Computed values

Within r²SCAN, an O atom (bonded to 1 Ga and 2 Zn; to 1 In and 2 Zn without the defect; 2.41 Å from the defect) at an O vacancy (charge +2; the missing O was bonded to 2 Ga and 1 Zn; nearest metals Ga at 1.8 Å, Ga at 2.0 Å, Zn at 2.3 Å, Zn at 3.0 Å and Zn at 3.7 Å) in low-density non-crystalline InGaZnO4 (mass density 5.24 g/cm³) (remark: such values missed their lab check; a learned potential made the glass; includes a lasting rearrangement of the glass) is found to have a quadrupole coupling C_Q of ¹⁷O of 4.47 MHz and a field-gradient asymmetry η of 0.50.